In2Ga2BAs5 in R3m, Si substituting for As (next to 1 Ga and 3 In), 20% Si | r2SCAN meta-GGA | electronic density of states near the Fermi level (within about 0.4 eV) 0.152 states/eV per atom
CrIr in P-6m2, (11-20) surface, 9.3 Å film | r2SCAN+rVV10 (remark: doubtful: the cells may be in different spin or electronic states, so their differences needn't come from the stated change) | electronic density of states near the Fermi level (within about 0.2 eV) 0.863 states/eV per atom
Nb2VRh in P42/mmc | vdW-DF2 | electronic density of states near the Fermi level (within about 0.4 eV) 1.100 states/eV per atom
Hf₂Mn₃Fe in R-3m | r2SCAN meta-GGA (remark: doubtful: the average over energy may be far from the value at the Fermi level itself, and can even change the other way) | electronic density of states near the Fermi level (within about 0.4 eV) 0.842 states/eV per atom
VF₃ in Pm-3m, neutral H at an interstitial site (Hᵢ), fluorine-rich, 32 atoms/cell | MS1 (remark: doubtful: it includes the strain energy of another functional's geometry) | energy of formation 2.42 eV
TaO₂F in Imma | DFT (PBEsol) | average volume per atom 15.2 Å^3/atom
Ge₆TeSe₅ in Cm, (0 1 0) surface, slab thickness = 5.9 Å | LAK | computed direct gap E_g,dir 1.381 eV
V2W in Fd-3m, neutral V-on-W antisite, 24-atom cell | HSE12s | electronic density of states near the Fermi level (within about 0.4 eV) 0.386 states/eV per atom